DFT results

Compound; Space group; Method; Harmonic mean of the directional hole effective masses [m₀]
PbZnSe2; P-6m2, no. 187; DFT-r2SCAN; 1.100